Simulation summary

crystal & case & theory & remark & energy of the equally strained parent crystal relative to the unstrained bulk monoclinic (P21/c) phase [meV per cation] \\
\hline
a free-standing (011) film of 8 cation layers cut from polar orthorhombic (Pca21) Hf0.5Zr0.5O2 & polar axis c, Hf and Zr in alternate planes, at +1.5% biaxial strain, bare, faces named by its polarization as cut & one-shot HSE06 on r2SCAN+rVV10 orbitals and geometries & not checked against measurements & 82.8 \\
slab model of the tetragonal ZrO₂ (110) surface (P42/nmc, free-standing, 6 cation layers) & Miller indices referred to a 3.6 × 3.6 × 5.2 Å cell, under +3% biaxial strain, clean surfaces, symmetry-constrained & PBEsol on r2SCAN+rVV10 geometries & not checked against measurements & 161.9 \\